First-principles data

oxygen at an interstitial site near the junction of orthorhombic-phase HfO₂(100) and amorphous SiO₂, within amorphous SiO₂, 6.2 Å off interface 2, attached to 2 Si in charge state q = 0, to 2 Si in charge state q = -2 | HSE (remark: one site in one model; a metastable level; the defect moves or rebonds away from this site; its depth differs with its charge; this method missed its lab check; includes rebonding) | vertical level above valence band of orthorhombic HfO2 (charge -1 to -2): 4.87 eV | Franck-Condon shift in the final state of the -1 → -2 charge transition: 2.33 eV | vertical level above valence band of orthorhombic HfO2 (charge -2 to -1): 0.51 eV | Franck-Condon shift in the final state of the -2 → -1 charge transition: 2.03 eV | ΔQ (-1/-2): 9.2 amu^½ Å